DFT-r2SCAN predicts that tetragonal Co-Rh compound CoRh in P4/mmm has a density of 10.55 g/cm³, an energy above competing phases of 48 meV/atom, a cohesive energy of 5.06 eV/atom and a states at Fermi level of 0.80 per eV per atom.
DFT-r2SCAN gives the (110) surface of Co2MnSi in Imm2 a work function of 4.55 eV.